r2SCAN meta-GGA predicts that tetragonal SrRuIrSi2 (I-4m2, no. 119) has a lattice parameter a of 4.182 angstrom and a c-axis length of 10.34 angstrom.
r2SCAN meta-GGA predicts that tantalum on the titanium site (site 3 of 3) in monoclinic PbTi3O7 (P2_1/m, no. 11) (substituted fraction x = 1/12) has a lattice parameter a of 6.640 angstrom, a lattice parameter b of 3.825 angstrom, a c-axis length of 10.77 angstrom, a mean distance between the dopant and its 6 nearest neighbours of 2.005 angstrom and a relative change in volume per atom of 1.181 %.
r2SCAN meta-GGA predicts that Na substituting for Sr in Sr2RuZnO6 (C2/m) (1 in 8) has a lattice parameter a of 9.596 angstrom, a lattice parameter b of 5.540 angstrom, a c-axis length of 5.605 angstrom, a mean distance between the dopant and its 12 nearest neighbours of 2.806 angstrom and a relative change in volume per atom of -0.862 %.
r2SCAN meta-GGA gives trigonal SrSnF6 (P312, no. 149) a lattice parameter a of 5.453 angstrom and a c-axis length of 5.317 angstrom.
r2SCAN meta-GGA predicts that arsenic on the zinc site in zincite (ZnO) (substituted fraction x = 1/24) has a lattice parameter a of 3.252 angstrom, a c-axis length of 5.221 angstrom, a mean distance between the dopant and its 4 nearest neighbours of 2.067 angstrom and a relative change in volume per atom of 1.612 %.
r2SCAN meta-GGA gives cubic Rb2AgCoCl6 (Fm-3m, no. 225) a lattice parameter a of 9.898 angstrom.
HSE06 hybrid DFT gives selenium on the oxygen site (6-fold site) in monoclinic Cs2CaCd2O4 (C2/m, no. 12) (substituted fraction x = 1/12) a lattice parameter a of 14.62 angstrom, a lattice parameter b of 3.845 angstrom, a c-axis length of 9.840 angstrom, a mean dopant–nearest-neighbour distance of 2.498 angstrom and a relative change in volume per atom of 8.605 %.
GGA-PBEsol gives lead on the gallium site (next to 6 Ga and 6 V) in trigonal V3MnGa2C2 (P3m1, no. 156) (Pb doping level: 25%) a lattice parameter a of 2.961 angstrom and a mean distance between the dopant and its 12 nearest neighbours of 2.935 angstrom.
r2SCAN meta-GGA gives sodium on the rubidium site in tetragonal ordered Cs0.75Rb0.25Br (I4/mmm, no. 139) (substituted fraction x = 1/5) a lattice parameter a of 7.225 angstrom, a c-axis length of 14.37 angstrom, a mean distance between the dopant and its 6 nearest neighbours of 3.463 angstrom and a relative change in volume per atom of -0.770 %.
GGA-PBEsol predicts that manganese on the chromium site in triclinic Cr2Hf2C3 (P-1, no. 2) (substituted fraction x = 1/10) has a lattice parameter a of 3.076 angstrom, a lattice parameter b of 5.177 angstrom, a c-axis length of 5.541 angstrom, a mean distance between the dopant and its 4 nearest neighbours of 1.948 angstrom and a relative change in volume per atom of -0.233 %.
r2SCAN meta-GGA gives trigonal W2Al (P-3m1, no. 164) a lattice parameter a of 4.439 angstrom, a c-axis length of 2.724 angstrom, a ρ of 14.10 g/cm^3, a nearest-neighbor distance averaged over all atoms of 2.684 angstrom and a minimum distance between any two atoms of 2.664 angstrom.
r2SCAN meta-GGA predicts that zinc on the germanium site (next to 2 Ge and 8 Hf) in monoclinic Hf4MoGe3 (C2/c, no. 15) (substituted fraction x = 1/12) has a lattice parameter a of 11.68 angstrom, a lattice parameter b of 10.42 angstrom, a c-axis length of 5.266 angstrom, a mean distance between the dopant and its 10 nearest neighbours of 2.737 angstrom and a relative change in volume per atom of 0.031 %.
r2SCAN meta-GGA gives orthorhombic Pd5Au2Ag (Pbam, no. 55) a lattice parameter a of 5.651 angstrom, a lattice parameter b of 11.29 angstrom and a c-axis length of 3.961 angstrom.
r2SCAN meta-GGA predicts that rhombohedral Sc4Ru2PdGa (R-3m, no. 166) has a lattice parameter a of 4.584 angstrom, a c-axis length of 22.61 angstrom, a ρ of 6.758 g/cm^3, a nearest-neighbor distance averaged over all atoms of 2.796 angstrom and a minimum distance between any two atoms of 2.788 angstrom.
r2SCAN meta-GGA predicts that orthorhombic ordered Sn0.1Ge0.3Si0.6 (Imm2, no. 44) has a lattice parameter a of 3.963 angstrom, a lattice parameter b of 3.963 angstrom and a c-axis length of 28.19 angstrom.
HSE06 hybrid DFT predicts that germanium on the carbon site in trigonal K2PtC6N6 (P-31m, no. 162) (substituted fraction x = 1/18) has a lattice parameter a of 7.451 angstrom, a c-axis length of 6.864 angstrom, a mean dopant–nearest-neighbour distance of 1.626 angstrom and a relative change in volume per atom of 1.892 %.
GGA-PBEsol gives EuRh3B (R-3m) a lattice parameter a of 5.910 angstrom and a c-axis length of 7.240 angstrom.
r2SCAN meta-GGA predicts that nitrogen on the sulfur site in cubic Pd3Sn2S2 (I2_13, no. 199) (substituted fraction x = 1/8) has a lattice parameter a of 8.186 angstrom, a mean distance between the dopant and its 3 nearest neighbours of 2.045 angstrom and a relative change in volume per atom of -1.445 %.
r2SCAN meta-GGA gives monoclinic ordered SnS0.75Se0.25Te (Cm, no. 8) a lattice parameter a of 13.66 angstrom, a lattice parameter b of 7.953 angstrom and a c-axis length of 7.848 angstrom.
r2SCAN meta-GGA predicts that platinum on the palladium site in cubic Pd2AgZn (Fm-3m, no. 225) (substituted fraction x = 1/16) has a lattice parameter a of 6.220 angstrom, a mean distance between the dopant and its 8 nearest neighbours of 2.695 angstrom and a relative change in volume per atom of 0.059 %.
r2SCAN meta-GGA predicts that S substituting for O (site 4 of 4) in SrCaTi2O6 (Pmc21) (1 in 24) has a lattice parameter a of 7.677 angstrom, a lattice parameter b of 5.601 angstrom, a c-axis length of 5.641 angstrom, a mean distance between the dopant and its 2 nearest neighbours of 2.313 angstrom and a relative change in volume per atom of 4.381 %.
r2SCAN meta-GGA predicts that trigonal Fr2RuF6 (P-3m1, no. 164) has a lattice parameter a of 6.353 angstrom and a c-axis length of 5.090 angstrom.
r2SCAN meta-GGA gives rhombohedral ZrWTi3C5 (R3m, no. 160) a lattice parameter a of 3.116 angstrom and a c-axis length of 38.28 angstrom.
r2SCAN meta-GGA predicts that hexagonal NbNi2Al (P6_3/mmc, no. 194) has a lattice parameter a of 4.018 angstrom, a c-axis length of 7.669 angstrom, a ρ of 7.348 g/cm^3, a nearest-neighbor distance averaged over all atoms of 2.451 angstrom and a minimum distance between any two atoms of 2.411 angstrom.